Simulation summary

DFT-PBEsol run on monoclinic GaAl3InBAs6 (space group Cm) finished: VRH shear modulus G = 39.28 GPa, modulus of elasticity (Hill average) = 99.80 GPa, maximum phonon frequency at Γ (simulation cell) = 572.4 cm⁻¹, mixing enthalpy with respect to Cm GaAl4BAs6 and Cm GaIn4BAs6 = 17.01 meV per atom, isotropic Poisson ratio (VRH) = 0.271, Vickers hardness predicted by an empirical model = 5.931 GPa
DFT-PBEsol run on rhombohedral Pb4SnSTe4 (space group R-3m) finished: VRH shear modulus G = 28.49 GPa, modulus of elasticity (Hill average) = 71.31 GPa, C11 = 84.32 GPa, C12 = 22.85 GPa, C13 = 36.92 GPa
PET-OMAD-S (machine-learned potential) run on tetragonal PtPd2In (space group P4/mmm) finished: VRH shear modulus G = 52.73 GPa, modulus of elasticity (Hill average) = 143.1 GPa, C11 = 208.0 GPa, C12 = 150.4 GPa, C13 = 142.8 GPa, C33 = 209.2 GPa
SevenNet-0 (machine-learned potential) run on orthorhombic Ca2MgAsSb (space group Cmc2_1) finished: VRH shear modulus G = 15.30 GPa, modulus of elasticity (Hill average) = 40.17 GPa, isotropic Poisson ratio (VRH) = 0.313, longitudinal wave velocity of the polycrystalline aggregate = 3.987 km s⁻¹, v_t (polycrystal) = 2.079 km s⁻¹, elastic Debye temperature θ_D = 227.4 K
GFN1-xTB (tight binding) run on cubic In4SbP3 (space group Pm-3m) finished: VRH shear modulus G = 42.39 GPa, modulus of elasticity (Hill average) = 112.5 GPa, C11 = 295.8 GPa, C12 = 15.41 GPa, C44 = 13.23 GPa, isotropic Poisson ratio (VRH) = 0.328
PET-OMAD-S (machine-learned potential) run on La3Ga (space group I4/mmm) finished: VRH shear modulus G = 16.60 GPa, modulus of elasticity (Hill average) = 43.99 GPa, C11 = 63.75 GPa, C12 = 39.57 GPa, C13 = 27.21 GPa, C33 = 63.68 GPa
rigid-ion Morse (force field) run on MgZnGeO4 (space group Imma) finished: VRH shear modulus G = 87.95 GPa, modulus of elasticity (Hill average) = 226.3 GPa, maximum phonon frequency at Γ (simulation cell) = 883.5 cm⁻¹, mixing enthalpy with respect to Fd-3m Mg2GeO4 and Fd-3m Zn2GeO4 = 1.143 meV per atom, isotropic Poisson ratio (VRH) = 0.286, longitudinal wave velocity of the polycrystalline aggregate = 7.473 km s⁻¹
PET-OMAD-S (machine-learned potential) run on cubic Y3ScS4 (space group Pm-3m) finished: VRH shear modulus G = 43.52 GPa, modulus of elasticity (Hill average) = 114.2 GPa, maximum phonon frequency at Γ (simulation cell) = 321.3 cm⁻¹, mixing enthalpy with respect to Fm-3m ScS and Fm-3m YS = 26.21 meV per atom, isotropic Poisson ratio (VRH) = 0.311, longitudinal wave velocity of the polycrystalline aggregate = 5.845 km s⁻¹
PET-MAD-S 1.6 (machine-learned potential) run on rhombohedral Ga4AlAs3Sb2 (space group R3m) finished: VRH shear modulus G = 36.14 GPa, modulus of elasticity (Hill average) = 89.98 GPa, C11 = 111.7 GPa, C12 = 34.72 GPa, C13 = 28.29 GPa, C33 = 122.9 GPa
MACE-MPA-0 (machine-learned potential) run on monoclinic Ti4CN3 (space group P2/m) finished: VRH shear modulus G = 178.4 GPa, modulus of elasticity (Hill average) = 438.9 GPa, isotropic Poisson ratio (VRH) = 0.230, longitudinal wave velocity of the polycrystalline aggregate = 9.785 km s⁻¹, v_t (polycrystal) = 5.791 km s⁻¹, elastic Debye temperature θ_D = 899.2 K
PET-OMat-S (machine-learned potential) run on cubic NiAlSb (space group F-43m) finished: VRH shear modulus G = 35.49 GPa, modulus of elasticity (Hill average) = 95.01 GPa, C11 = 152.1 GPa, C12 = 71.20 GPa, C44 = 32.52 GPa, isotropic Poisson ratio (VRH) = 0.339
PET-MAD-S 1.6 (machine-learned potential) run on orthorhombic Ca2Pt2Ga (space group Immm) finished: VRH shear modulus G = 41.78 GPa, modulus of elasticity (Hill average) = 106.9 GPa, isotropic Poisson ratio (VRH) = 0.279, longitudinal wave velocity of the polycrystalline aggregate = 4.013 km s⁻¹, v_t (polycrystal) = 2.221 km s⁻¹, elastic Debye temperature θ_D = 266.3 K
PET-MAD-S 1.6 (machine-learned potential) run on orthorhombic Sc4Se5S (space group Fdd2) finished: VRH shear modulus G = 36.94 GPa, modulus of elasticity (Hill average) = 89.06 GPa, maximum phonon frequency at Γ (simulation cell) = 309.1 cm⁻¹, mixing enthalpy with respect to Fddd Sc2S3 and Fddd Sc2Se3 = 3.089 meV per atom, isotropic Poisson ratio (VRH) = 0.205, longitudinal wave velocity of the polycrystalline aggregate = 4.841 km s⁻¹
DFT (LDA) run on rhombohedral InGaF6 (space group R-3) finished: VRH shear modulus G = 33.38 GPa, modulus of elasticity (Hill average) = 82.04 GPa, maximum phonon frequency at Γ (simulation cell) = 644.5 cm⁻¹, mixing enthalpy with respect to R-3c GaF3 and R-3c InF3 = -5.949 meV per atom, v_t (polycrystal) = 2.528 km s⁻¹, elastic Debye temperature θ_D = 365.5 K
MACE-MPA-0 (machine-learned potential) run on orthorhombic HfMoB4 (space group Immm) finished: VRH shear modulus G = 199.7 GPa, modulus of elasticity (Hill average) = 479.3 GPa, isotropic Poisson ratio (VRH) = 0.200, longitudinal wave velocity of the polycrystalline aggregate = 7.533 km s⁻¹, v_t (polycrystal) = 4.613 km s⁻¹, elastic Debye temperature θ_D = 719.3 K
PET-OMAD-S (machine-learned potential) run on AlBN2 (space group Pmc21) finished: VRH shear modulus G = 164.7 GPa, modulus of elasticity (Hill average) = 408.2 GPa, isotropic Poisson ratio (VRH) = 0.239, Vickers hardness predicted by an empirical model = 24.87 GPa, longitudinal wave velocity of the polycrystalline aggregate = 11.90 km s⁻¹, v_t (polycrystal) = 6.964 km s⁻¹
MACE-MPA-0 (machine-learned potential) run on orthorhombic Eu2PdPtGe6 (space group Amm2) finished: VRH shear modulus G = 32.77 GPa, modulus of elasticity (Hill average) = 85.69 GPa, isotropic Poisson ratio (VRH) = 0.307, longitudinal wave velocity of the polycrystalline aggregate = 3.762 km s⁻¹, v_t (polycrystal) = 1.984 km s⁻¹, elastic Debye temperature θ_D = 240.2 K
MACE-MPA-0+D3(BJ) (machine-learned potential) run on monoclinic MgCd3SeTe3 (space group Cm) finished: VRH shear modulus G = 11.68 GPa, modulus of elasticity (Hill average) = 31.93 GPa, isotropic Poisson ratio (VRH) = 0.367, longitudinal wave velocity of the polycrystalline aggregate = 3.281 km s⁻¹, v_t (polycrystal) = 1.503 km s⁻¹, elastic Debye temperature θ_D = 157.1 K
PET-OMat-S (machine-learned potential) run on tetragonal MgTiPt2 (space group P4/mmm) finished: VRH shear modulus G = 49.57 GPa, modulus of elasticity (Hill average) = 131.8 GPa, C11 = 159.6 GPa, C12 = 98.06 GPa, C13 = 117.5 GPa, C33 = 188.4 GPa
hybrid DFT (HSE06) run on cubic Sc4P3N (space group Pm-3m) finished: VRH shear modulus G = 83.62 GPa, modulus of elasticity (Hill average) = 202.1 GPa, maximum phonon frequency at Γ (simulation cell) = 387.6 cm⁻¹, isotropic Poisson ratio (VRH) = 0.208, longitudinal wave velocity of the polycrystalline aggregate = 8.043 km s⁻¹, v_t (polycrystal) = 4.883 km s⁻¹
GFN1-xTB (tight binding) run on InGaAl3P5 (space group R3m) finished: VRH shear modulus G = 34.26 GPa, modulus of elasticity (Hill average) = 88.37 GPa, C11 = 119.5 GPa, C12 = 46.50 GPa, C13 = 40.68 GPa, C33 = 136.1 GPa
PET-MAD-S 1.6 (machine-learned potential) run on HfCu3Se3S (space group R3m) finished: VRH shear modulus G = 17.30 GPa, modulus of elasticity (Hill average) = 43.89 GPa, maximum phonon frequency at Γ (simulation cell) = 368.1 cm⁻¹, mixing enthalpy with respect to P-43m HfCu3S4 and P-43m HfCu3Se4 = -5.924 meV per atom, isotropic Poisson ratio (VRH) = 0.268, longitudinal wave velocity of the polycrystalline aggregate = 3.047 km s⁻¹
PET-OMat-S (machine-learned potential) run on orthorhombic AlGaNAs (space group Pmc2_1) finished: VRH shear modulus G = 59.65 GPa, modulus of elasticity (Hill average) = 149.7 GPa, maximum phonon frequency at Γ (simulation cell) = 514.1 cm⁻¹, isotropic Poisson ratio (VRH) = 0.254, Vickers hardness predicted by an empirical model = 9.008 GPa, longitudinal wave velocity of the polycrystalline aggregate = 6.214 km s⁻¹
rigid-ion Morse (force field) run on Sr5ZnO6 (space group C2/m) finished: VRH shear modulus G = 41.21 GPa, modulus of elasticity (Hill average) = 104.5 GPa, isotropic Poisson ratio (VRH) = 0.269, longitudinal wave velocity of the polycrystalline aggregate = 4.976 km s⁻¹, v_t (polycrystal) = 2.799 km s⁻¹, elastic Debye temperature θ_D = 369.7 K
PET-MAD-S 1.6 (machine-learned potential) run on cubic KSrHgBi (space group F-43m) finished: VRH shear modulus G = 15.25 GPa, modulus of elasticity (Hill average) = 37.77 GPa, C11 = 47.25 GPa, C12 = 12.45 GPa, C44 = 13.97 GPa, isotropic Poisson ratio (VRH) = 0.238
DFT-PBEsol run on tetragonal IrPtSn4 (space group P4/mmm) finished: VRH shear modulus G = 39.72 GPa, modulus of elasticity (Hill average) = 107.3 GPa, C11 = 166.3 GPa, C12 = 95.24 GPa, C13 = 97.41 GPa, C33 = 169.5 GPa
SevenNet-0 (machine-learned potential) run on monoclinic Ba2SrTl2AsP3 (space group Cm) finished: VRH shear modulus G = 10.58 GPa, modulus of elasticity (Hill average) = 28.70 GPa, isotropic Poisson ratio (VRH) = 0.356, longitudinal wave velocity of the polycrystalline aggregate = 2.839 km s⁻¹, v_t (polycrystal) = 1.340 km s⁻¹, elastic Debye temperature θ_D = 145.4 K
MACE-MPA-0 (machine-learned potential) run on TiZrNb2Si2 (space group I4mm) finished: VRH shear modulus G = 65.37 GPa, modulus of elasticity (Hill average) = 170.9 GPa, C11 = 205.2 GPa, C12 = 170.7 GPa, C13 = 80.70 GPa, C33 = 257.4 GPa
MACE-MPA-0 (machine-learned potential) run on Au2AgZn (space group R-3m) finished: VRH shear modulus G = 18.90 GPa, modulus of elasticity (Hill average) = 53.33 GPa, C11 = 115.8 GPa, C12 = 85.08 GPa, C13 = 85.48 GPa, C33 = 167.2 GPa
MACE-MPA-0 (machine-learned potential) run on tetragonal B2CTe (space group I-42d) finished: VRH shear modulus G = 106.7 GPa, modulus of elasticity (Hill average) = 265.6 GPa, C11 = 293.6 GPa, C12 = 97.59 GPa, C13 = 131.3 GPa, C33 = 252.7 GPa
DFT (r2SCAN) run on trigonal Sc5YN6 (space group P-3m1) finished: VRH shear modulus G = 156.5 GPa, modulus of elasticity (Hill average) = 373.5 GPa, C11 = 412.9 GPa, C12 = 101.0 GPa, C13 = 92.29 GPa
DFT-PBEsol run on trigonal BaSrS2O8 (space group P-3m1) finished: VRH shear modulus G = 20.01 GPa, modulus of elasticity (Hill average) = 53.23 GPa, C11 = 82.33 GPa, C12 = 41.05 GPa, C13 = 36.03 GPa, C33 = 78.61 GPa